First-principles data

ScIn3O6 (Pc) by DFT-PBE → energy of mixing from In2O3 and Sc2O3 in the Pbcn structure 12.56 meV/atom